Computed values

IrSBr in Pmmn | r2SCAN+D3(BJ) | volume: 22 Å³/atom
SnBr2O3S2 in P3121 | TM | m_h* (harmonic average over directions): 1.098 m0
CdZn4Sc6Si in Cmmm | DFT-r2SCAN | volume: 19 Å³/atom
tetragonal barium tungsten oxide, under uniaxial strain of -3.6% in the [001] direction, other dimensions fixed | mBEEF | elastic strain energy: 6.712 meV per atom | uniaxial stress σ (positive in tension): -3.102 GPa
CBrN in P4/nmm, at 1 gigapascals | PET-OMAD-S+D3(BJ) (machine-learned potential) | wavenumber of the lowest-lying optical phonon at the Brillouin zone centre (negative if imaginary): 76.11 cm^-1
Tl3Ti2 in Fdd2, under +1.2% shear between [001] and [010] | DFT-r2SCAN | mean NN distance: 2.917 angstrom | distance from thallium to the closest atom in its first coordination shell: 2.905 angstrom | largest Tl–ligand distance in the first coordination shell: 3.445 angstrom
tetragonal zircon BiVO4 in I41/amd, -1.6% biaxial strain in the (100) plane | DFT-PBEsol | electron effective mass m*: 1.25 m0
Ga6CoBa in P4/mmm, at 5 gigapascals | DFT-PBEsol | computed electronic band gap: 0.0 eV
CuNi3Co4 in P2/m | DFT-PBEsol | average nearest-neighbor distance at the 12-coordinate Cu site: 2.469 angstrom
pyrite-type zinc dioxide, uniaxial strain ε = +3% along [111] | HSE06+BSE | E_B of the lowest-lying direct exciton: 1.071 eV | spectral position of the lowest-energy bright exciton: 3.450 eV | BSE refractive index at 589 nm: 1.918
RbFr3BrCl3 in Amm2 | DFT-HSE06 | photon energy at which the absorption coefficient reaches 10 μm⁻¹: 6.486 eV | optical reflectance for 589 nm light: 5.162 % | refractive index n (λ = 589 nm): 1.588 | 589 nm extinction coefficient: 0.000 | refractive index n (λ = 193 nm): 1.889 | 193 nm extinction coefficient: 0.143
Zn5MgS6 in P3m1 | PBE0@PBE | computed minimum vertical band gap: 4.221 eV